DFT results

crystal, space group, case, functional, remark, result, experiment
Mo2 Ta3 W3, Amm2, -, r2SCAN, -, lattice constant a 4.531 Å; lattice constant b 9.072 Å; lattice constant c 6.404 Å, -
B2 N1 P1, Pmn21, -, r2SCAN, -, lattice constant a 2.881 Å; lattice constant b 5.066 Å; lattice constant c 4.744 Å, -
Ta4Pt, P-1, -, r2SCAN, -, lattice constant a 3.424 Å; lattice constant b 5.317 Å; lattice constant c 5.319 Å; density 17.57 g/cm³; mean distance to the nearest neighbour 2.822 Å; mean distance from Pt to its 14 nearest neighbours 3.019 Å, -
In2TeSe, P-3m1, -, r2SCAN+D3(BJ), -, lattice constant a 4.174 Å; lattice constant c 17.37 Å, -
Ag2 Hg1 Se2, P-1, -, r2SCAN, -, lattice constant a 4.413 Å; lattice constant b 4.416 Å; lattice constant c 6.735 Å, -
Pt2 Rh1 Zn1, Cmmm, -, r2SCAN, -, lattice constant a 5.508 Å; lattice constant b 7.586 Å; lattice constant c 2.748 Å, -
Ba1 La1 Mn1 Nb1 O6, P1, -, HSE06, not the ground state, lattice constant a 5.755 Å; lattice constant b 5.755 Å; lattice constant c 5.748 Å, -
A15 V3Pd, -, -, PBEsol, -, lattice constant a 4.750 Å, a = 4.816 Å (Cr3Si type)
chalcopyrite MgGeP2, -, "Ta-for-Mg substitution, x_Ta = 25%", r2SCAN, -, lattice constant a 5.694 Å; lattice constant c 10.92 Å; mean distance from the doped site to its 4 nearest neighbours 2.399 Å; change in volume per atom 0.317 %, -
Co2 Ga1 Ir1, F-43m, "Au-for-Co substitution (next to 4 Co and 4 Ir), 1 out of 16", PBEsol, -, lattice constant a 5.844 Å; mean distance from the doped site to its 8 nearest neighbours 2.620 Å; change in volume per atom 1.980 %, -
Ga1 Rh1 Ru1 Ta1, I-4m2, "Zn-for-Ga substitution, 1 out of 8", r2SCAN, -, lattice constant a 4.170 Å; lattice constant c 6.743 Å; mean distance from the doped site to its 12 nearest neighbours 2.767 Å; change in volume per atom -0.130 %, -
beta-NaFeO2-type MgSiN2, -, "Se-for-Si substitution, 1 out of 8", HSE06, -, lattice constant a 5.484 Å; lattice constant b 6.456 Å; lattice constant c 4.920 Å; mean distance from the doped site to its 4 nearest neighbours 1.986 Å; change in volume per atom 3.014 %, -